First-principles data

Crystal	Symmetry	Functional	Result
CrPSeS3	C2/m	r2SCAN+rVV10	3d orbital population per Cr atom (occupied states) 4.7; occupied Cr 3d band centre relative to the VBM -2.02 eV; 3p orbital population per P atom (occupied states) 2.8; 4p orbital population per Se atom (occupied states) 4.3; occupied Se 4p band centre relative to the VBM -3.01 eV; 3p orbital population per S atom (occupied states) 4.5
C9H15NO7	Cc	r2SCAN+rVV10	E above hull 170 meV per atom; cohesion energy 4.59 eV atom⁻¹; volumetric mass density 1.59 g/cm3